{"compound": "amorphous multicomponent oxide with In, Ga and Zn cations in a mole ratio of 2:3:1", "system": "O atom (bonded to 2 In, 1 Ga and 1 Zn; 3.17 Å from the defect) at an O vacancy with one H 4.2 Å away (charge -1; as H on metal; the missing O was bonded to 2 In and 2 Ga; the metals nearest to the vacant site are In at 1.6 Å, Zn at 1.8 Å, Ga at 1.9 Å, Ga at 3.1 Å and Ga at 3.6 Å)", "method": "LAK on r2SCAN geometries", "remark": "such values missed their lab check; a learned potential made the glass; it may ionize in a larger cell; metals trap two of the electrons, and in HSE06 such forms are almost never as stable as charge +1", "quadrupole coupling C_Q of ¹⁷O [MHz]": -2.42}
{"compound": "amorphous multicomponent oxide with In, Ga and Zn cations in a mole ratio of 2:1:2", "system": "O atom (bonded to 2 In and 1 Ga; 3.89 Å from the defect) at interstitial H (charge +1; as a hydroxyl; nearest metals In at 2.6 Å, In at 2.7 Å, Ga at 2.7 Å, In at 2.8 Å and In at 3.0 Å)", "method": "HSE06 on r2SCAN geometries", "remark": "such values missed their lab check; a learned potential made the glass; the sign means little, as η is near 1", "quadrupole coupling C_Q of ¹⁷O [MHz]": 4.18}
{"compound": "amorphous Ga2O3", "system": "O atom (bonded to 4 Ga; 3.78 Å from the defect) at an O vacancy holding one H (charge -1; as H on metal; the missing O was bonded to 3 Ga; nearest metals Ga at 1.9 Å, Ga at 2.0 Å, Ga at 2.2 Å, Ga at 3.0 Å and Ga at 3.2 Å)", "method": "HSE06 on r2SCAN geometries", "remark": "such values missed their lab check; a learned potential made the glass; metals trap two of the electrons", "quadrupole coupling C_Q of ¹⁷O [MHz]": -2.94}
{"compound": "a-In-Ga-O (cation ratio In:Ga = 1:2)", "system": "O atom (bonded to 1 In and 2 Ga; 3.02 Å from the defect) at interstitial H (charge +1; as a hydroxyl; nearest metals Ga at 2.3 Å, Ga at 2.5 Å, Ga at 2.6 Å, In at 2.8 Å and In at 2.9 Å)", "method": "HSE06 on r2SCAN geometries", "remark": "such values missed their lab check; a learned potential made the glass", "quadrupole coupling C_Q of ¹⁷O [MHz]": 3.94}
{"compound": "a-In-Ga-O (cation ratio In:Ga = 1:5)", "system": "O atom (bonded to 1 In and 2 Ga; 3.37 Å from the defect) at an O vacancy holding two H (charge 0; as two H on metals; the missing O was bonded to 3 Ga; nearest metals Ga at 2.0 Å, Ga at 2.1 Å, Ga at 2.5 Å, Ga at 3.4 Å and In at 3.5 Å)", "method": "LAK on r2SCAN geometries", "remark": "such values missed their lab check; a learned potential made the glass", "quadrupole coupling C_Q of ¹⁷O [MHz]": 5.70}
{"compound": "amorphous multicomponent oxide with In, Ga and Zn cations in a mole ratio of 2:1:3", "system": "O atom (bonded to 4 In; 3.71 Å from the defect) at interstitial H (charge -1; as a hydroxyl; nearest metals In at 2.3 Å, In at 2.5 Å, Zn at 2.5 Å, Zn at 2.6 Å and Zn at 2.7 Å)", "method": "HSE06 on r2SCAN geometries", "remark": "such values missed their lab check; a learned potential made the glass; metals trap two of the electrons, and in HSE06 such forms are almost never as stable as charge +1", "quadrupole coupling C_Q of ¹⁷O [MHz]": -1.41}
{"compound": "a-In-Zn-O (cation ratio In:Zn = 1:5)", "system": "O atom (bonded to 4 Zn; 2.76 Å from the defect) at an O vacancy with one H 4.0 Å away (charge -1; as H on metal; the missing O was bonded to 4 Zn; the metals nearest to the vacant site are In at 1.9 Å, Zn at 2.0 Å, Zn at 2.0 Å, Zn at 2.0 Å and In at 3.2 Å)", "method": "LAK on r2SCAN geometries", "remark": "such values missed their lab check; a learned potential made the glass; it may ionize in a larger cell; metals trap two of the electrons, and in HSE06 such forms are almost never as stable as charge +1", "quadrupole coupling C_Q of ¹⁷O [MHz]": -2.06}
{"compound": "a-InGaZnO4 (cooling rate 3 K/ps)", "system": "O atom (bonded to 2 Ga and 1 Zn; 3.83 Å from the defect) at an O vacancy holding two H (charge 0; as two H on metals; the missing O was bonded to 2 In and 2 Zn; nearest metals In at 2.0 Å, Zn at 2.0 Å, Zn at 2.2 Å, In at 2.7 Å and Ga at 3.3 Å)", "method": "DFT-r2SCAN", "remark": "such values missed their lab check; a learned potential made the glass", "quadrupole coupling C_Q of ¹⁷O [MHz]": 4.62, "field-gradient asymmetry η": 0.39}
{"compound": "a-In-Zn-O (cation ratio In:Zn = 1:3)", "system": "O atom (bonded to 4 Zn; 3.30 Å from the defect) at an O vacancy (charge +2; the missing O was bonded to 2 In and 2 Zn; nearest metals Zn at 2.3 Å, Zn at 2.4 Å, In at 2.5 Å, In at 2.6 Å and Zn at 2.9 Å)", "method": "HSE06 on r2SCAN geometries", "remark": "such values missed their lab check; a learned potential made the glass", "quadrupole coupling C_Q of ¹⁷O [MHz]": 2.49}
{"compound": "amorphous In-Ga-Zn oxide (In:Ga:Zn = 1:3:2)", "system": "O atom (bonded to 1 In, 1 Ga and 2 Zn; 3.71 Å from the defect) at an O vacancy holding two H (charge +2; as one H on metal and a hydroxyl; the missing O was bonded to 1 Ga and 3 Zn; nearest metals Zn at 1.8 Å, Zn at 1.9 Å, Ga at 2.2 Å, Zn at 2.9 Å and Ga at 3.3 Å)", "method": "LAK on r2SCAN geometries", "remark": "such values missed their lab check; a learned potential made the glass", "quadrupole coupling C_Q of ¹⁷O [MHz]": 2.18}
{"compound": "amorphous multicomponent oxide with In, Ga and Zn cations in a mole ratio of 1:3:6", "system": "O atom (bonded to 1 Ga and 2 Zn; 3.51 Å from the defect) at an O vacancy (charge 0; the missing O was bonded to 4 Zn; nearest metals Zn at 1.6 Å, Zn at 1.8 Å, Zn at 1.8 Å, Zn at 2.9 Å and Zn at 3.1 Å)", "method": "DFT-r2SCAN", "remark": "such values missed their lab check; a learned potential made the glass", "quadrupole coupling C_Q of ¹⁷O [MHz]": -2.92, "field-gradient asymmetry η": 0.36}
{"compound": "amorphous multicomponent oxide with In, Ga and Zn cations in a mole ratio of 4:1:1", "system": "O atom (bonded to 1 In, 1 Ga and 1 Zn; 2.75 Å from the defect) at an O vacancy (charge 0; the missing O was bonded to 2 In, 1 Ga and 1 Zn; nearest metals Zn at 1.7 Å, Ga at 1.7 Å, In at 2.4 Å, In at 2.4 Å and Ga at 3.3 Å)", "method": "LAK on r2SCAN geometries", "remark": "such values missed their lab check; a learned potential made the glass", "quadrupole coupling C_Q of ¹⁷O [MHz]": 5.33}
{"compound": "a-In-Zn-O (cation ratio In:Zn = 2:1)", "system": "O atom (bonded to 4 Zn at 1.94 to 2.01 Å), non-defective cell, melt-quench realization 3", "method": "DFT-r2SCAN", "remark": "such values missed their lab check; a learned potential made the glass", "quadrupole coupling C_Q of ¹⁷O [MHz]": -2.07, "field-gradient asymmetry η": 0.79}
{"compound": "a-Ga-Zn-O (cation ratio Ga:Zn = 1:1)", "system": "O atom (bonded to 2 Ga and 1 Zn; 3.15 Å from the defect) at an O vacancy (charge +2; the missing O was bonded to 3 Ga; nearest metals Ga at 1.8 Å, Ga at 1.8 Å, Ga at 2.3 Å, Zn at 3.3 Å and Zn at 3.4 Å)", "method": "LAK on r2SCAN geometries", "remark": "such values missed their lab check; a learned potential made the glass; includes a lasting rearrangement of the glass; the sign means little, as η is near 1", "quadrupole coupling C_Q of ¹⁷O [MHz]": 5.07}
{"compound": "a-Ga-Zn-O (cation ratio Ga:Zn = 2:1)", "system": "O atom (bonded to 2 Ga and 1 Zn; 3.00 Å from the defect) at an O vacancy with one H 4.1 Å away (charge -1; as H on metal; the missing O was bonded to 2 Ga and 1 Zn; the metals nearest to the vacant site are Zn at 1.3 Å, Ga at 1.4 Å, Ga at 2.5 Å, Ga at 3.3 Å and Ga at 3.7 Å)", "method": "DFT-r2SCAN", "remark": "such values missed their lab check; a learned potential made the glass; metals trap two of the electrons; includes a lasting rearrangement of the glass", "quadrupole coupling C_Q of ¹⁷O [MHz]": 4.93, "field-gradient asymmetry η": 0.77}
{"compound": "amorphous In-Ga-Zn oxide (In:Ga:Zn = 10:1:1)", "system": "O atom (bonded to 3 In and 1 Zn at 2.05 to 2.40 Å), defect-free, quenched sample 6", "method": "DFT-r2SCAN", "remark": "such values missed their lab check; a learned potential made the glass", "quadrupole coupling C_Q of ¹⁷O [MHz]": -2.57, "field-gradient asymmetry η": 0.75}
{"compound": "amorphous Ga-Zn oxide (Ga:Zn = 5:1)", "system": "O atom (bonded to 2 Ga and 1 Zn; 3.95 Å from the defect) at an O vacancy (charge +2; the missing O was bonded to 3 Ga; nearest metals Ga at 1.9 Å, Ga at 2.2 Å, Ga at 2.3 Å, Ga at 3.0 Å and Ga at 3.5 Å)", "method": "LAK on r2SCAN geometries", "remark": "such values missed their lab check; a learned potential made the glass", "quadrupole coupling C_Q of ¹⁷O [MHz]": 4.62}
{"compound": "a-In-Ga-O (cation ratio In:Ga = 2:1)", "system": "O atom (bonded to 3 In; 3.88 Å from the defect) at an O vacancy holding one H (charge +1; as H on metal; the missing O was bonded to 4 In; nearest metals In at 2.1 Å, In at 2.1 Å, In at 2.4 Å, In at 2.5 Å and Ga at 3.4 Å)", "method": "LAK on r2SCAN geometries", "remark": "such values missed their lab check; a learned potential made the glass", "quadrupole coupling C_Q of ¹⁷O [MHz]": 4.10}
{"compound": "a-In-Ga-O (cation ratio In:Ga = 1:1)", "system": "O atom (bonded to 2 In and 2 Ga; 2.78 Å from the defect) at interstitial H (charge -1; as H on metal; nearest metals Ga at 1.7 Å, In at 1.9 Å, Ga at 2.9 Å, Ga at 3.0 Å and In at 3.5 Å)", "method": "DFT-r2SCAN", "remark": "such values missed their lab check; a learned potential made the glass; usually not the lowest form at this charge", "quadrupole coupling C_Q of ¹⁷O [MHz]": -2.63, "field-gradient asymmetry η": 0.53}
{"compound": "amorphous In-Ga-Zn oxide (In:Ga:Zn = 3:1:1)", "system": "O atom (bonded to 2 In and 1 Zn; 3.52 Å from the defect) at an O vacancy holding one H (charge -1; as H on metal; the missing O was bonded to 2 In and 2 Zn; nearest metals Zn at 1.8 Å, Zn at 1.9 Å, In at 2.1 Å, In at 2.6 Å and Zn at 3.7 Å)", "method": "LAK on r2SCAN geometries", "remark": "such values missed their lab check; a learned potential made the glass; it may ionize in a larger cell; metals trap two of the electrons, and in HSE06 such forms are almost never as stable as charge +1", "quadrupole coupling C_Q of ¹⁷O [MHz]": 4.07}
{"compound": "a-In-Zn-O (cation ratio In:Zn = 1:2)", "system": "O atom (bonded to 1 In and 2 Zn at 1.88 to 2.07 Å), non-defective cell, melt-quench realization 6", "method": "DFT-r2SCAN", "remark": "such values missed their lab check; a learned potential made the glass", "quadrupole coupling C_Q of ¹⁷O [MHz]": 3.99, "field-gradient asymmetry η": 0.42}
{"compound": "a-In-Zn-O (cation ratio In:Zn = 5:1)", "system": "O atom (bonded to 3 In and 1 Zn; 2.27 Å from the defect) at interstitial H (charge -1; as H on metal; nearest metals In at 1.8 Å, Zn at 1.9 Å, In at 2.8 Å, Zn at 2.9 Å and In at 2.9 Å)", "method": "HSE06 on r2SCAN geometries", "remark": "such values missed their lab check; a learned potential made the glass; usually not the lowest form at this charge; the sign means little, as η is near 1", "quadrupole coupling C_Q of ¹⁷O [MHz]": -3.03}
{"compound": "amorphous multicomponent oxide with In, Ga and Zn cations in a mole ratio of 1:2:1", "system": "O atom (bonded to 2 In, 1 Ga and 1 Zn; 3.45 Å from the defect) at interstitial H (charge +1; as a hydroxyl; nearest metals Ga at 2.4 Å, Zn at 2.6 Å, Ga at 2.7 Å, Ga at 3.3 Å and In at 3.4 Å)", "method": "DFT-r2SCAN", "remark": "such values missed their lab check; a learned potential made the glass", "quadrupole coupling C_Q of ¹⁷O [MHz]": 4.73, "field-gradient asymmetry η": 0.14}
{"compound": "amorphous multicomponent oxide with In, Ga and Zn cations in a mole ratio of 5:1:6", "system": "O atom (bonded to 2 In and 1 Zn at 1.98 to 2.06 Å), non-defective cell, melt-quench realization 5", "method": "DFT-r2SCAN", "remark": "such values missed their lab check; a learned potential made the glass", "quadrupole coupling C_Q of ¹⁷O [MHz]": 4.33, "field-gradient asymmetry η": 0.84}
{"compound": "amorphous In-Ga-Zn oxide (In:Ga:Zn = 4:2:3)", "system": "O atom (bonded to 1 Ga and 3 Zn; 3.30 Å from the defect) at an O vacancy holding one H (charge -1; as H on metal; the missing O was bonded to 1 In, 1 Ga and 2 Zn; nearest metals Ga at 1.7 Å, Zn at 1.9 Å, Zn at 1.9 Å, In at 2.6 Å and Ga at 3.2 Å)", "method": "LAK on r2SCAN geometries", "remark": "such values missed their lab check; a learned potential made the glass; metals trap two of the electrons, and in HSE06 such forms are almost never as stable as charge +1", "quadrupole coupling C_Q of ¹⁷O [MHz]": 2.41}
{"compound": "amorphous In-Ga-Zn oxide (In:Ga:Zn = 1:1:4)", "system": "O atom (bonded to 2 In and 2 Zn at 1.92 to 2.20 Å), defect-free, quenched sample 6", "method": "HSE06 on r2SCAN geometries", "remark": "such values missed their lab check; a learned potential made the glass", "quadrupole coupling C_Q of ¹⁷O [MHz]": 1.28}
{"compound": "amorphous In-Ga-Zn oxide (In:Ga:Zn = 2:1:1)", "system": "O atom (bonded to 1 In, 1 Ga and 2 Zn; 3.04 Å from the defect) at an O vacancy holding one H (charge -1; as H on metal; the missing O was bonded to 3 In and 1 Zn; nearest metals In at 1.8 Å, In at 2.1 Å, Zn at 2.2 Å, In at 2.3 Å and Ga at 3.2 Å)", "method": "HSE06 on r2SCAN geometries", "remark": "such values missed their lab check; a learned potential made the glass; it may ionize in a larger cell; metals trap two of the electrons, and in HSE06 such forms are almost never as stable as charge +1", "quadrupole coupling C_Q of ¹⁷O [MHz]": 4.03}
{"compound": "non-crystalline In2O3", "system": "O atom (bonded to 3 In; 2.86 Å from the defect) at an O vacancy holding one H (charge -1; as H on metal; the missing O was bonded to 3 In; nearest metals In at 1.7 Å, In at 1.9 Å, In at 2.2 Å, In at 3.3 Å and In at 3.7 Å)", "method": "DFT-r2SCAN", "remark": "such values missed their lab check; a learned potential made the glass; the structure isn't a minimum in HSE06; it may ionize in a larger cell; metals trap two of the electrons, and in HSE06 such forms are almost never as stable as charge +1", "quadrupole coupling C_Q of ¹⁷O [MHz]": 5.66, "field-gradient asymmetry η": 0.56}
{"compound": "amorphous multicomponent oxide with In, Ga and Zn cations in a mole ratio of 3:2:1", "system": "O atom (bonded to 2 In, 1 Ga and 1 Zn; 2.58 Å from the defect) at an O vacancy holding one H (charge -1; as H on metal; the missing O was bonded to 1 In, 2 Ga and 1 Zn; nearest metals Ga at 1.8 Å, In at 1.9 Å, Ga at 2.3 Å, Zn at 2.3 Å and Ga at 3.5 Å)", "method": "HSE06 on r2SCAN geometries", "remark": "such values missed their lab check; a learned potential made the glass; metals trap two of the electrons, and in HSE06 such forms are almost never as stable as charge +1", "quadrupole coupling C_Q of ¹⁷O [MHz]": -2.13}
{"compound": "amorphous multicomponent oxide with In, Ga and Zn cations in a mole ratio of 1:4:1", "system": "O atom (neighbours Ga at 1.93 Å (which has 4 O), Ga at 1.94 Å (4 O), In at 2.33 Å (5 O), In at 2.41 Å (5 O); 2.8 Å from the defect) at an O vacancy (charge +2; the missing O was bonded to 3 Ga; nearest metals Ga at 1.7 Å, Ga at 2.3 Å, Ga at 2.3 Å, Ga at 3.4 Å and Ga at 3.6 Å)", "method": "LAK on r2SCAN geometries", "remark": "such values missed their lab check; a learned potential made the glass; the sign means little, as η is near 1", "quadrupole coupling C_Q of ¹⁷O [MHz]": -2.03, "field-gradient asymmetry η": 0.84}
{"compound": "a-Ga-Zn-O (cation ratio Ga:Zn = 1:2)", "system": "O atom (bonded to 1 Ga and 3 Zn; to 1 Ga and 2 Zn without the defect; 2.78 Å from the defect) at interstitial H (charge -1; as H on metal; nearest metals Ga at 1.7 Å, Zn at 1.7 Å, Ga at 2.6 Å, Zn at 2.9 Å and Zn at 3.3 Å)", "method": "LAK on r2SCAN geometries", "remark": "such values missed their lab check; a learned potential made the glass; usually not the lowest form at this charge", "quadrupole coupling C_Q of ¹⁷O [MHz]": 3.51}